First-principles data

Al substituting for Si at the (110) twin boundary in MnP-type NiSi, 1.47 solute atoms per nm²
functional: r2SCAN
remark: not checked against measurements
segregation energy at the most favourable site relative to the corresponding bulk NiSi site, negative if bound: -0.33 eV